DFT results

bixbyite yttria, interstitial K (K_i) diffusion, +1 charge state by DFT-HSE06 → migration barrier in all three dimensions 1.51 eV
monoclinic hafnia, interstitial As (As_i) diffusion, -1 charge state by DFT-HSE06 (remark: this method missed its lab check) → migration energy barrier Em within the (1 0 0) plane 1.75 eV
gallium phosphide (GaP), interstitial Al (Al_i) diffusion, +3 charge state by CCSD(T) embedded in RPA+ (remark: The region's orbitals weren't clearly set apart from the rest in both structures, so the two regions may not be alike) → migration energy for three-dimensional diffusion 1.16 eV
In2O3 (Ia-3), Ti migration by the interstitial mechanism, bixbyite, charge +4 by DFT-HSE06 (remark: In r2SCAN a form with the displaced host atom further from the guest, or the host further rearranged, lies up to 0.2 eV below the lowest compact form) → migration barrier in all three dimensions 1.11 eV
GaSb, Au migration by the interstitial mechanism, zinc-blende, charge +1 by DFT-r2SCAN → migration energy for three-dimensional diffusion 0.39 eV
zinc telluride (ZnTe), interstitial Ti (Ti_i) diffusion, +1 charge state, unpaired electrons: 3 by RPA+ on r²SCAN's orbitals (remark: this method missed its lab check) → migration energy for three-dimensional diffusion 1.42 eV
β-gallium(III) oxide, interstitial Ni (Ni_i) diffusion, +1 charge state, unpaired electrons: 1 by CCSD(T) embedded in RPA+ (remark: The program warned of embedding_open_shell_cut; this method missed its lab check) → diffusion barrier along [0 1 0] 0.11 eV
hexagonal lanthana, interstitial Zn (Zn_i) diffusion, +2 charge state by DFT-HSE06 (remark: The lowest form's or the saddle's largest moves, in the smaller cell and then in HSE06, add up to over 0.8 Å, so HSE06's value is less sure) → 2D migration barrier in the (0 0 1) plane 0.26 eV